NbRh3 (Pm-3m), no spin by r2SCAN → formation energy per atom -0.57 eV atom⁻¹
AgAl23Sn12Te12 (P1, triclinic) by HSEsol → formation energy per atom -0.12 eV atom⁻¹
Yb2Zr4Nb4C9 (R-3m, rhombohedral) by r2SCAN → formation energy per atom -0.75 eV atom⁻¹
Mg2SiS4 (Fd-3m, cubic) by r2SCAN+rVV10 → formation energy per atom -1.21 eV atom⁻¹
Mg5Rh2Pd (P4mm, tetragonal) by r2SCAN → formation energy per atom -0.50 eV atom⁻¹
LiZnGaSi3S3 (Pmc21, orthorhombic) by r2SCAN+rVV10 → formation energy per atom -0.72 eV atom⁻¹
W2Tc6ZnSi15 (I4mm) by r2SCAN → formation energy per atom -0.40 eV atom⁻¹
Sr3Ge2O7 (I4/mmm, tetragonal) by r2SCAN → formation energy per atom -2.58 eV atom⁻¹
Ni6PtGe (Fm-3m, cubic) by r2SCAN → formation energy per atom -0.15 eV atom⁻¹
BaLa2O2N (P-3m1, trigonal) by r2SCAN+rVV10 → formation energy per atom -2.58 eV atom⁻¹
Hf2CuGe2PS (P4/nmm, tetragonal) by PBEsol → formation energy per atom -0.89 eV atom⁻¹
ordered W0.75Mo0.25O3 (P-1, triclinic), spin-paired calculation by r2SCAN+U+rVV10 → formation energy per atom -2.11 eV atom⁻¹
CuAlMo2O8 (P-1, triclinic) by r2SCAN → formation energy per atom -2.12 eV atom⁻¹
Ru2Rh2Al3Sn2 (I4/mmm, tetragonal) by r2SCAN → formation energy per atom -0.63 eV atom⁻¹
TiVO4 (Cmmm, orthorhombic) by r2SCAN → formation energy per atom -2.94 eV atom⁻¹
YThO3I (P-3m1, trigonal) by r2SCAN → formation energy per atom -3.56 eV atom⁻¹
LaReOsSi2 (I-4m2, tetragonal) by r2SCAN → formation energy per atom -0.59 eV atom⁻¹
CaMg3Rh7P6 (R-3m, rhombohedral) by r2SCAN → formation energy per atom -0.88 eV atom⁻¹
Mg7Ga8SnSe12S8 (P3m1, trigonal) by HSE06+D3 → formation energy per atom -1.05 eV atom⁻¹
Ag2Ru2O7 (Fd-3m, cubic) by r2SCAN → formation energy per atom -0.74 eV atom⁻¹
SrCu2O4 (Pbcm, orthorhombic) by HSE06 → formation energy per atom -1.20 eV atom⁻¹
CsRbLiGaAs2 (C2/m, monoclinic) by HSE06+D3 → formation energy per atom -0.70 eV atom⁻¹
RbTa7Mo2N10 (P-6m2) by r2SCAN+rVV10 → formation energy per atom -1.15 eV atom⁻¹
HgCdZn(SH)S2Cl (P21/m, monoclinic) by HSE06+D3 → formation energy per atom -0.64 eV atom⁻¹
Na2Nb4Mo2O17 (P321, trigonal) by HSE06 → formation energy per atom -2.43 eV atom⁻¹
K3AsTe3 (P213, cubic) by r2SCAN+rVV10 → formation energy per atom -0.87 eV atom⁻¹
Ti3MoSiB7 (Cmcm, orthorhombic) by r2SCAN → formation energy per atom -0.92 eV atom⁻¹
Al3RuO6 (P2, monoclinic) by r2SCAN → formation energy per atom -2.68 eV atom⁻¹
Mg2Hg8SeS9 (P-4, tetragonal) by r2SCAN+rVV10 → formation energy per atom -0.48 eV atom⁻¹
Cu2ReCl6 (Pnn2, orthorhombic) by r2SCAN+rVV10 → formation energy per atom -0.79 eV atom⁻¹
Sr3Al3Ge2SbO14 (P321, trigonal) by r2SCAN → formation energy per atom -2.77 eV atom⁻¹
HfTi2Sn3B2O9N2 (P312, trigonal) by r2SCAN → formation energy per atom -2.33 eV atom⁻¹